Calculated properties

When olivine cadmium orthogermanate is calculated with an estimate of the branch point (r2SCAN), the E_CNL − EV is 2.54 eV.

When the interface of ZnxMg1−xSe (x = 0.9375) with Zn0.75Cd0.25S0.4375Se0.5625 (substrate: GaAs(001)) is calculated with HSE06 + spin-orbit coupling, the conduction band offset Ec(Zn0.75Cd0.25S0.4375Se0.5625) − Ec(Zn0.9375Mg0.0625Se) is -0.227 eV, the valence band offset Ev(Zn0.9375Mg0.0625Se) − Ev(Zn0.75Cd0.25S0.4375Se0.5625) is 0.169 eV, the calculated bandgap of Zn0.9375Mg0.0625Se is 2.37 eV and the calculated bandgap of Zn0.75Cd0.25S0.4375Se0.5625 is 2.31 eV.